Computed values

| compound | symmetry | case | theory | remark | electron effective mass [mₑ] | experimental value |
|---|---|---|---|---|---|---|
| ordered Hf0.75Zr0.25S2 | P-4m2, #115 | - | PBE | - | 0.49 | - |
| tetragonal strontium zirconium oxide | I4/mcm, #140 | ε_[001] = -0.8%, uniaxial | BLYP | - | 0.69 | - |
| thortveitite-type indium digermanate | C2/m, #12 | +3.6% biaxial strain in (010), no Poisson relaxation | PBE | - | 0.19 | - |
| ordered ZnSi0.25Ge0.75N2 | P1, #1 | ε_[010] = +2.4%, uniaxial | r2SCAN+D3(BJ) | - | 0.24 | - |
| silver(I) sulfate (Ag2SO4) | Fddd, #70 | lattice fixed to that of Na2SO4 | PBE | - | 0.44 | - |
| NiMgO2 | P-3m1, #164 | - | PBEsol+U | doubtful | 2.86 | - |
| LiAlO2 | R3m | at 4.5 GPa | PBE | - | 0.49 | - |
| calcite-type nickelous carbonate | - | - | PBEsol | doubtful | 5.22 | - |
| ordered Cd0.4Hg0.2Zn0.4S | Cm, #8 | - | PW91 | - | 0.12 | - |
| ScKSTe | Pmm2, #25 | - | PBEsol | doubtful | 1.59 | - |
| InSr2PO6 | Fm-3m, #225 | - | r2SCAN | - | 0.28 | - |
| In3BP4 | P-43m, #215 | under 0.5 GPa | PBEsol | - | 0.27 | - |
| ordered AlP0.5As0.5 | P-4m2, #115 | lattice fixed to that of Ga2PAs | PBEsol+D3(BJ)+SOC | - | 0.28 | - |
| SnSb2Te4 | - | sheet | LDA | - | 0.09 | - |
| zincblende aluminium arsenide | - | +2.4% uniaxial deformation along [001], cell otherwise fixed | SCAN | - | 0.32 | unstrained AlAs (zincblende, F-43m): electron mass 0.35 m_e (X minimum) |
| Au3AgO2 | R-3m, #166 | (0001) plane strained biaxially by +1.5% | TPSS | - | 0.85 | - |
| Na2Bi2S3Te | Cm | +1.6% uniaxial strain along [100], other dimensions held | PBE | - | 0.21 | - |
| AuGaCl4 | C2/m | at 0.5 GPa | PBE+D3(BJ) | - | 0.41 | - |
| Ga2YLaO6 | R32, #155 | - | PBE | - | 0.49 | - |
| InGa5N6 | P3m1, #156 | (0001) plane strained biaxially by -1% | r2SCAN+rVV10 | - | 0.17 | - |
| germanium oxide (GeO2) | Cc, #9 | +1.5% biaxial strain in (001), no Poisson relaxation | LDA | - | 0.53 | - |
| ScLiAg2F6 | Fm-3m, #225 | under 6 GPa | LDA | - | 0.43 | - |
| LuGa2AlO6 | R3 | - | PBE | - | 0.30 | - |
| Mg3H4O5 | P-3m1 | +2% uniaxial strain along [1-100], other dimensions held | r2SCAN+D3(BJ) | - | 0.45 | - |
| Zr3Si3N8 | P-6, #174 | - | LDA | - | 0.49 | - |
| InS | - | sheet | AM05 | - | 0.24 | - |
| iron trigallide (FeGa3) | P4_2/mnm, #136 | +2% biaxial strain in (001), no Poisson relaxation | PBE | doubtful | 1.24 | - |
| HgCd2S3 | P3m1, #156 | - | PBE | - | 0.05 | - |
| Ga3InAl2As6 | P31m, #157 | (0001) plane strained biaxially by -0.8% | PBE+D3(BJ) | - | 0.05 | - |
| NaHNb2O6 | R3 | - | PBEsol | - | 1.14 | - |
| lanthanum orthotantalate (LaTaO4) | Cmmm, #65 | - | SCAN | - | 0.79 | - |
| Sr3AsSb | Pm-3m, #221 | under 1 GPa | PBEsol+D3(BJ) | doubtful: the gap is so narrow that the bands may be inverted | 0.04 | - |